Computed values

Within DD-PBE0 on HSE06 geometries, the nickel interstitial (Ni_i) in corundum (alumina) (charge +1, spin 1/2, about Ci symmetry, nucleus: Al with 6 O at 1.84 to 1.97 Å, 3.67 Å from the atom with the most spin, mean of 2 alike) (remark: the isotropic part lacks core polarization) is found to have an isotropic ²⁷Al hyperfine coupling a of 2.76 MHz and an axial ²⁷Al hyperfine coupling b (A∥ = a + 2b) of 0.57 MHz. Chromium at the aluminum position (CrAl) in wurtzite aluminum nitride (charge -2, spin 5/2, about C3v symmetry, nucleus: Al with 4 N at 1.82 to 1.92 Å, 3.0 Å from the atom with the most spin, mean of 3 alike) was studied in DD-PBE0 on HSE06 geometries (remark: the isotropic part lacks core polarization), where its isotropic ²⁷Al hyperfine coupling a equals 1.76 MHz and its axial ²⁷Al hyperfine coupling b (A∥ = a + 2b) equals 0.54 MHz.